Computed values

GFN1-xTB (tight binding) gives fluorite-type CoSi2 (space group Fm-3m) (at 4 GPa) an enthalpy relative to the P-3m1 structure of -184.7 meV/atom.